DFT results

With SevenNet-0 (machine-learned potential), we obtain for Mn2SbBi in P-6m2, no. 187 an elastic modulus C44 of 35.14 GPa.
Calculations on a neutral Te vacancy (site 3 of 3) in Hf2ZrSe3Te3 in P3m1 (36-atom cell) with PBE+D3(BJ) yield a DOS within ~0.4 eV of EF of 0.327 states/eV per atom.
Calculations on a (10-10)-oriented PbCdS2 surface in R-3m, no. 166 (t_film = 6.9 Å) with PBE0@PBE yield an electron affinity of 3.72 eV.
With PBE0@PBE, we obtain for a sheet of BiTeI in P63mc (2 layers) (remark: doubtful) a valence band maximum below the vacuum level of 5.79 eV.